DFT results

1. MgScZr2C in P4/mmm: r2SCAN+rVV10 electronic density of states near the Fermi level (within about 0.4 eV) 0.570 states/eV per atom
2. Ge2 Lu2 Mg1 in P4/mbm, #127, In at the Ge position, substituted fraction x = 1/12: HSE electronic density of states near the Fermi level (within about 0.4 eV) 0.253 states/eV per atom
3. fluorite-type PtSn2 in Fm-3m, Fe substituting for Pt, 1 in 8: HSE03 (remark: doubtful) electronic density of states near the Fermi level (within about 0.4 eV) 0.249 states/eV per atom
4. Hf3 S4 Se4 V1 in Pm, #6, P at the Se position (site 3 of 4), 12.5% P doping: BEEF-vdW electronic density of states near the Fermi level (within about 0.4 eV) 0.270 states/eV per atom, near-EF spin polarization 56.79 %, net spin magnetization integrated over the cell 1.04 μB, largest local magnetic moment (spin contribution) 0.744 μB
5. T′-lanthanum cuprate in I4/mmm, #139, Sc at the La position, substituted fraction x = 1/10: vdW-DF2 electronic density of states near the Fermi level (within about 0.4 eV) 0.204 states/eV per atom
6. Ca3 In8 Mg3 in C2/m, #12, neutral Ca monovacancy (17-fold site), 28-atom host supercell: optB88-vdW electronic density of states near the Fermi level (within about 0.4 eV) 0.366 states/eV per atom
7. Co6 Fe5 Ge1 in Immm, #71: GGA-PBEsol electronic density of states near the Fermi level (within about 0.4 eV) 0.870 states/eV per atom, near-EF spin polarization -57.70 %, largest local magnetic moment (spin contribution) 2.790 μB
8. Ag8 Ba3 in Immm, #71, Pd at the Ag position (site 3 of 4), 6.25% Pd doping: r²SCAN electronic density of states near the Fermi level (within about 0.4 eV) 0.351 states/eV per atom
9. Mg1 Sb2 Zr1 in P-3m1, #164, Ag at the Mg position, substituted fraction x = 1/9: LDA electronic density of states near the Fermi level (within about 0.4 eV) 0.348 states/eV per atom
10. Ti5InGa2 in I4/mcm, neutral Ti-on-Ga antisite, 32-atom cell: r²SCAN electronic density of states near the Fermi level (within about 0.4 eV) 1.122 states/eV per atom
11. Mn3Fe3PtNi in P4mm: r²SCAN electronic density of states near the Fermi level (within about 0.4 eV) 0.633 states/eV per atom, near-EF spin polarization -54.16 %
12. B2 Ir1 Ta2 in P4/mbm, #127, neutral Ir monovacancy, 30-atom host supercell: mTASK electronic density of states near the Fermi level (within about 0.4 eV) 0.386 states/eV per atom
13. Ta2Mo2CN in P-3m1: r²SCAN electronic density of states near the Fermi level (within about 0.4 eV) 0.542 states/eV per atom
14. Ga1 Rh5 S8 in F222, #22: GGA-PBEsol electronic density of states near the Fermi level (within about 0.4 eV) 0.550 states/eV per atom
15. CrFeIr2 in Pmm2: OFR2 electronic density of states near the Fermi level (within about 0.4 eV) 0.955 states/eV per atom
16. Ag16 Ca6 N1 in Im-3m, #229, Cd at the Ca position, substituted fraction x = 1/12: HSE12s electronic density of states near the Fermi level (within about 0.4 eV) 0.312 states/eV per atom
17. Pd1 Sn2 in Fm-3m, #225: r2SCAN-L (remark: doubtful) electronic density of states near the Fermi level (within about 0.4 eV) 0.393 states/eV per atom
18. Au1 Nb7 in P4/mmm, #123, neutral Au monovacancy, 32-atom host supercell: GGA-PBEsol electronic density of states near the Fermi level (within about 0.4 eV) 0.966 states/eV per atom
19. In3 Ru2 Sc3 in P31m, #157, neutral interstitial In, 24-atom host supercell: GGA-PBEsol electronic density of states near the Fermi level (within about 0.4 eV) 0.681 states/eV per atom
20. Au1 Mg2 Rh1 in P4/mmm, #123, Zn at the Au position, substituted fraction x = 1/8: HSE12s electronic density of states near the Fermi level (within about 0.4 eV) 0.249 states/eV per atom
21. Sn1 Te8 Zr3 in P63mc, #186, neutral interstitial Ar atom, 24-atom host supercell: r²SCAN electronic density of states near the Fermi level (within about 0.4 eV) 0.366 states/eV per atom
22. Al4 Ca1 Mg1 in F-43m, #216, Cd at the Al position, 25% Cd doping: HISS+SOC electronic density of states near the Fermi level (within about 0.4 eV) 0.439 states/eV per atom
23. Hf2 Se3 Te1 in P3m1, #156, P at the Te position (site 1 of 2), substituted fraction x = 1/8: optB88-vdW electronic density of states near the Fermi level (within about 0.4 eV) 0.162 states/eV per atom
24. In3 Pd2 Sc3 in P-62m, #189, neutral In on the Sc site, 24-atom host supercell: r²SCAN electronic density of states near the Fermi level (within about 0.4 eV) 0.531 states/eV per atom